DFT results

Formula	Space group	Functional	Bulk modulus K [GPa]
Co2VGa	Fm-3m	DFT (r2SCAN)	212